DFT results

According to r2SCAN, Sc4La5Ge4 [I4/m, tetragonal] has a La 5d partial density of states at the Fermi level per eV per La atom of 0.92, a La 4f partial density of states at the Fermi level per eV per La atom of 0.073, a Sc 3d partial density of states at the Fermi level per eV per Sc atom of 0.83, a Ge 4s partial density of states at the Fermi level per eV per Ge atom of 0.011 and a Ge 4p partial density of states at the Fermi level per eV per Ge atom of 0.14.
At the r2SCAN level, Ni2BaGe2 [Pnma, orthorhombic] shows a Ba 5d partial density of states at the Fermi level per eV per Ba atom of 0.25, a Ni 3d partial density of states at the Fermi level per eV per Ni atom of 0.32, a Ge 4s partial density of states at the Fermi level per eV per Ge atom of 0.032 and a Ge 4p partial density of states at the Fermi level per eV per Ge atom of 0.30.
At the r2SCAN level, ordered CaTa0.5Nb0.5N2 [P2/m, monoclinic] shows a Ca 3d partial density of states at the Fermi level per eV per Ca atom of 0.17, a Ta 5d partial density of states at the Fermi level per eV per Ta atom of 0.64, a Nb 4d partial density of states at the Fermi level per eV per Nb atom of 1.13 and a N 2p partial density of states at the Fermi level per eV per N atom of 0.14.
At the r2SCAN level, Mg5In [Cm] shows an In 5s partial density of states at the Fermi level per eV per In atom of 0.11 and an In 5p partial density of states at the Fermi level per eV per In atom of 0.39.
According to r2SCAN, In2ZnPdBa [P4/nmm, tetragonal] has a Ba 5d partial density of states at the Fermi level per eV per Ba atom of 0.77, a Pd 4d partial density of states at the Fermi level per eV per Pd atom of 0.26, a Zn 3d partial density of states at the Fermi level per eV per Zn atom of 0.011, an In 5s partial density of states at the Fermi level per eV per In atom of 0.054 and an In 5p partial density of states at the Fermi level per eV per In atom of 0.88.
According to r2SCAN, ScAu2In [Fm-3m] has a Sc 3d partial density of states at the Fermi level per eV per Sc atom of 0.85, an Au 5d partial density of states at the Fermi level per eV per Au atom of 0.088, an In 5s partial density of states at the Fermi level per eV per In atom of 0.039 and an In 5p partial density of states at the Fermi level per eV per In atom of 0.42.
At the r2SCAN level, Mo2V5Nb [I4/mmm, tetragonal] shows a Nb 4d partial density of states at the Fermi level per eV per Nb atom of 0.61, a V 3d partial density of states at the Fermi level per eV per V atom of 1.05 and a Mo 4d partial density of states at the Fermi level per eV per Mo atom of 0.50.
According to r2SCAN, Sn2AuPd3La2 [P3m1, trigonal] has a La 5d partial density of states at the Fermi level per eV per La atom of 0.69, a La 4f partial density of states at the Fermi level per eV per La atom of 0.073, a Pd 4d partial density of states at the Fermi level per eV per Pd atom of 0.24, an Au 5d partial density of states at the Fermi level per eV per Au atom of 0.089, a Sn 5s partial density of states at the Fermi level per eV per Sn atom of 0.029 and a Sn 5p partial density of states at the Fermi level per eV per Sn atom of 0.74.